## RhPtGa4 (I41/amd)
DFT (r2SCAN) results
absorption cross section per particle volume (C_abs/V) for a small sphere immersed in water, 400 to 700 nm: 27 μm²/μm³
absorption cross section per particle volume (C_abs/V) for a small sphere immersed in water, 700 to 1350 nm: 1.9 μm²/μm³

## Sc₆Sb₃As₂Se (C2/m)
DFT (r2SCAN) results
plasma frequency ωp: 3.15 eV
Fermi velocity vF (rms): 6.15 ×10⁵ m/s
product of resistivity and mean free path: 31.0 ×10⁻¹⁶ Ω m²
lowest free-carrier plasma energy: 2.95 eV
maximum Drude plasma frequency: 3.29 eV
ρλ along the most favorable axis: 28.3 ×10⁻¹⁶ Ω m²

## Li2GeSe3 (Cc)
hybrid DFT (HSE06) results
calculated band gap: 2.2 eV

## Ba₂PdPt₄Ge₃ (P4̄m2)
DFT (r2SCAN) results
calculated band gap: 0.0 eV

## CaAu₇Zn₅ (Imm2)
DFT (r2SCAN) results
plasma frequency ωp: 5.67 eV
Fermi velocity vF (rms): 8.53 ×10⁵ m/s
product of resistivity and mean free path: 13.6 ×10⁻¹⁶ Ω m²
lowest free-carrier plasma energy: 5.40 eV
maximum Drude plasma frequency: 5.84 eV
ρλ along the most favorable axis: 13.0 ×10⁻¹⁶ Ω m²

## La₂Ni₂ZnGa₃ (Cmmm)
DFT (r2SCAN) results
color coordinate L*: 76
CIELAB a*: 1
CIE 1976 b* coordinate: 2
chroma in the CIE L*a*b* colour space: 2

## BaMnCoAs2 (I-4m2)
DFT (r2SCAN) results
ρ × λ (worst axis): 174 ×10⁻¹⁶ Ω m²

## Sc₅MnIr₆ (Immm)
DFT (r2SCAN) results
closest Sc–Ir contact distance: 2.71 Å
closest Mn–Ir contact distance: 2.75 Å

## hcp iron
DFT (r2SCAN) results
magnetization M: 2.8 μ_B/atom
experiment: Fe (Im-3m): saturation moment per atom 2.221 μB (extrapolated to 0 K)

## NASICON-type sodium zirconium arsenate
DFT (r2SCAN) results
conduction-band density-of-states effective mass: 2.9 m_0
NC (300 K): 1.2e+20 cm⁻³
energy difference between the first and second conduction bands: 0.31 eV
effective hole mass: 2.4 m_0
hole density-of-states effective mass: 2.7 m_0
effective density of states in the valence band at 300 K: 1.1e+20 cm⁻³

## Sr3Al2Si3 (Cmcm)
DFT (r2SCAN) results
plasma frequency ωp: 2.58 eV
Fermi velocity vF (rms): 3.94 ×10⁵ m/s
product of resistivity and mean free path: 30.7 ×10⁻¹⁶ Ω m²
lowest free-carrier plasma energy: 1.90 eV
maximum Drude plasma frequency: 3.26 eV
ρλ along the most favorable axis: 20.4 ×10⁻¹⁶ Ω m²

## Na₂PbP₂O₇ (P1̄)
DFT (r2SCAN) results
K/μ: 1.90
longitudinal wave velocity: 4.02 km/s
S-wave velocity VS: 2.24 km/s
average sound velocity: 2.49 km/s
Debye temperature: 314 K
κ_min: 0.85 W/m-K